Task: estimate the PBE result for PbWO5 [Pc] (remark: doubtful: the gap is so narrow that the bands may be inverted).
Answer: hole mass (harmonic mean over directions) 2.027 m_e

Q: What does PET-OMat-S (machine-learned potential) give for HfVTi2O8 [Cmm2] (-0.5% biaxial strain in the (100) plane)?
A: The volume is 11.0 Å³/atom.

Q: What does PBEsol give for Zr3SiO8 [Pmmm] (on the lattice of Zr3TiO8)?
A: The electron effective mass is 0.97 m_e.

Task: estimate the r2SCAN result for sphalerite-type cadmium telluride.
Answer: hole mass (harmonic mean over directions) 0.207 m_e
Experiment gives it a hole mass of 0.75 m_e (zincblende, 300 K).

Task: estimate the rSCAN result for TaMoNbWN4 [Pmm2] (+4.5% shear strain between [100] and [010]).
Answer: calculated band gap 0.00 eV

Task: estimate the PBE0@PBE result for chalcopyrite NaPN2 (-2.4% biaxial strain in the (001) plane, other dimensions held).
Answer: calculated smallest direct gap 7.166 eV

Q: What does PBE give for LaCrSn4 [Pmma]?
A: The magnetic moment is 0.00 μB/atom.

Q: What does PBEsol give for Mg2CrB6 [P6/mmm] (remark: doubtful)?
A: The density of states within about 0.2 eV of the Fermi level is 0.399 states/eV per atom.

Q: What does WC give for ZnMnTe2 [P-3m1] (remark: not the ground state)?
A: The density of states within about 0.2 eV of the Fermi level is 0.554 states/eV per atom, the mean Fermi velocity is 4.216 10⁵ m/s, the spin polarisation near the Fermi level is 0.93 % and the largest spin moment on one atom is 3.866 μB.

Q: What does GFN1-xTB (tight binding) give for NbMo2S3Se3 [P3m1]?
A: The density of states within about 0.2 eV of the Fermi level is 0.569 states/eV per atom.

Q: What does r2SCAN give for MoB2 [P6/mmm] (on the lattice of VB2)?
A: The elastic constant C13 is 389.9 GPa, the elastic constant C33 is 710.1 GPa, the elastic constant C44 is 271.5 GPa, the Poisson's ratio (Hill average) is 0.293, the longitudinal speed of sound in a polycrystal is 9.896 km/s and the transverse speed of sound in a polycrystal is 5.354 km/s.

Q: What does optB88-vdW give for ZrTi2N3 [Immm]?
A: The density of states within about 0.2 eV of the Fermi level is 0.428 states/eV per atom.